DFT results

r2SCAN+rVV10 with HSE06 band edges predicts that rhombohedral MoS2(0001)/SiC(111)B (F-43m) has a valence band offset (MoS2 relative to SiC) of 0.08 eV and a conduction band offset (MoS2 relative to SiC) of -0.74 eV.
r2SCAN+rVV10 predicts that an AgCuS(100)/LaNbO4(22-1) stack has a work of separation (WoS) of 0.80 J m-2, a d_min (film–substrate) of 1.94 Å and an interface dipole of 0.20 eV.